DFT results

compound & space group & theory & result \\
\hline
InScMgI6 & P312, #149 & r2SCAN+rVV10 shifted to the HSE06 gap & ordinary index no at 589 nm (E ⊥ c) 2.40; refractive index for 589 nm light polarised parallel to the c-axis 2.44 \\
Ir2CaSr3O9 & P21/c, #14 & r2SCAN meta-GGA & elastic tensor component C11 217 GPa; elastic tensor component C12 113 GPa; elastic tensor component C13 110 GPa; elastic tensor component C22 213 GPa; elastic tensor component C23 101 GPa; elastic tensor component C33 238 GPa \\
CrFeO2Br2 & Pmm2, #25 & r2SCAN+U+rVV10 shifted to the HSE06 gap & refractive index na at 589 nm 2.49; b-axis refractive index at 589 nm 2.22; refractive index for 589 nm light polarised parallel to the c-axis 2.32 \\
Li6O5AsBr & F-43m, #216 & r2SCAN shifted to the HSE06 gap & direct absorption edge (α = 10 μm⁻¹) 7.03 eV; direct optical absorption coefficient α at λ = 589 nm 0.00 per μm; maximum theoretical PV efficiency for a 0.5-micrometer-thick absorber (direct absorption only) 0.0 % \\
CaUTaO6 & P-31c & r2SCAN+U shifted to the HSE06 gap & direct absorption edge (α = 1 μm⁻¹) 5.10 eV; calculated E_onset − Eg 1.49 eV; direct absorption edge (α = 10 μm⁻¹) 5.34 eV; direct optical absorption coefficient α at λ = 589 nm 0.00 per μm; maximum theoretical PV efficiency for a 0.5-micrometer-thick absorber (direct absorption only) 0.2 % \\
W2(PO4)3 & R-3 & r2SCAN+U & me* 9.90 m_0 \\
Mn6O5F7 & C2, #5 & r2SCAN+U & modulus of rigidity (G) 48.7 GPa; Young's modulus E 130 GPa; Poisson ratio (ν) 0.34; mass density 4.43 g/cm³; bulk modulus (K) 124 GPa; universal anisotropy index (5G_V/GR + KV/KR − 6) 1.7 \\
TiFeCs2S4 & Fddd, #70 & HSE06 hybrid DFT & calculated band-gap energy 2.10 eV \\